Computed values

With rev-vdW-DF2, we obtain for an ordered monolayer of the thiol C18H38S (R-SH → RS* + H*, R = octadecyl, H* on a surface anion) on (001) face of bare monoclinic HfO<sub>2</sub> (2.53 molecules per square nanometre, with 2 in the computational cell) (remark: not checked against measurements; includes a rearrangement of the surface) a SAM formation energy per molecule vs the unfunctionalized surface and gas-phase precursor (negative if exothermic) of -2.96 eV and a reaction energy per unit area relative to the uncoated surface and gas-phase molecules (negative = favorable) of -7.5 eV/nm².
Calculations on an ordered monolayer of the thiol C12H26S (R-SH → RS* + ½ H2, R = dodecyl) on unmodified molybdenum (110) (4.77 molecules per square nanometre, with 1 in the computational cell) with rev-vdW-DF2 (remark: not checked against measurements) yield a SAM formation energy per molecule vs the unfunctionalized surface and gas-phase precursor (negative if exothermic) of -3.41 eV, a reaction energy per unit area relative to the uncoated surface and gas-phase molecules (negative = favorable) of -16.3 eV/nm² and a WF of the uncoated surface of 4.83 eV.